Simulation summary

- amorphous InGaZnO4 (cooled at 3 K/ps), H that isn't a hydroxyl's at an O vacancy holding one H (charge 0; with one electron trapped on metals): LAK on r²SCAN geometries (remark: not checked against measurements; a learned potential made the glass; such forms are almost never the stable ones; most sites may ionize in a larger cell; some sites aren't minima in HSE06; some sites have a separate and much higher structure than the next lower charge's) average isotropic ¹H hyperfine coupling constant over 13 sites 75 MHz, ¹H hyperfine Fermi contact term (minimum over 13 sites) 6.0 MHz, maximum isotropic ¹H hyperfine coupling constant over 13 sites 187 MHz, SD (1σ) of ¹H a_iso over 13 sites 59 MHz, Fermi contact term for ¹H, mean over the 3 sites bonded to 1 In and 1 Ga 52 MHz, Fermi contact term for ¹H, mean over the 3 sites bonded to 1 In and 1 Zn 100 MHz
- amorphous phase of In-Ga-Zn-O with 1:1:4 cation stoichiometry, H atom (neighbours Ga at 1.68 Å (which has 3 O), Zn at 1.75 Å (3 O); nearest O at 2.78 and 2.83 Å) at an O vacancy holding one H (charge 0; as H on metal; the missing O was bonded to 1 Ga and 2 Zn; nearest metals Ga at 1.9 Å, Zn at 2.0 Å, Zn at 2.3 Å, In at 2.8 Å and Zn at 3.5 Å): LAK on r²SCAN geometries (remark: not checked against measurements; a learned potential made the glass; it may ionize in a larger cell; this form is never the stable one in HSE06) isotropic part of the ¹H hyperfine tensor 56.6 MHz, smallest-magnitude eigenvalue of the ¹H hyperfine matrix 53.9 MHz, ¹H hyperfine interaction along the principal axis of second-strongest coupling 54.1 MHz, principal value of A(¹H) with the largest magnitude 61.7 MHz
- amorphous phase of In-Ga-Zn-O with 1:4:1 cation stoichiometry, H atom (neighbours Ga at 1.82 Å (which has 4 O), Ga at 1.85 Å (5 O); nearest O at 2.64 and 2.69 Å) at an O vacancy holding one H (charge 0; as H on metal; the missing O was bonded to 2 Ga; nearest metals Ga at 1.7 Å, Ga at 2.1 Å, Ga at 2.7 Å, Zn at 2.8 Å and Zn at 3.1 Å): LAK on r²SCAN geometries (remark: not checked against measurements; a learned potential made the glass; it may ionize in a larger cell; this form is never the stable one in HSE06) isotropic part of the ¹H hyperfine tensor 123 MHz, smallest-magnitude eigenvalue of the ¹H hyperfine matrix 116 MHz, ¹H hyperfine interaction along the principal axis of second-strongest coupling 116 MHz, principal value of A(¹H) with the largest magnitude 137 MHz
- amorphous phase of In-Ga-Zn-O with 2:1:3 cation stoichiometry, H that isn't a hydroxyl's at an O vacancy holding one H (charge 0; with one electron trapped on metals): LAK on r²SCAN geometries (remark: not checked against measurements; a learned potential made the glass; such forms are almost never the stable ones; most sites may ionize in a larger cell; some sites aren't minima in HSE06; some sites have a separate and much higher structure than the next lower charge's) average isotropic ¹H hyperfine coupling constant over 10 sites 48 MHz, ¹H hyperfine Fermi contact term (minimum over 10 sites) 1.0 MHz, maximum isotropic ¹H hyperfine coupling constant over 10 sites 122 MHz, SD (1σ) of ¹H a_iso over 10 sites 41 MHz